According to PBE, SnSi2Ge3 (P3m1) (-0.8% biaxial strain in the (11-20) plane) has an average volume per atom of 24.2 A^3/atom.
According to PET-OMAD-S (machine-learned potential), PbCdS₂ (I4/mcm, no. 140) has an average volume per atom of 21.8 A^3/atom.